Calculated properties

TPSS run on rhombohedral Ga6InAs7 in R3, Bi(As) center (site 2 of 3), sublattice concentration 1/14 (remark: doubtful: it includes the strain energy of another functional's geometry) finished: substitution energy = 1.17 eV